According to HSE06 ΔSCF on r²SCAN geometries, a Ga atom (neighbours O at 1.90, 1.93, 2.04, 2.05, 2.10 and 2.12 Å; nearest metal Ga at 2.87 Å; 2.66 Å from the defect) at interstitial H (charge +1; as a hydroxyl; nearest metals Ga at 2.3 Å, Ga at 2.6 Å, Ga at 2.7 Å, Ga at 2.7 Å and Ga at 2.9 Å) in Ga2O3 in the amorphous phase (remark: not checked against measurements; a learned potential made the glass; without the cell's charged background, about 0.2 eV higher per unit of positive charge) has a Ga 2p BE shift vs. mean Ga BE of the defect-free film of 0.34 eV.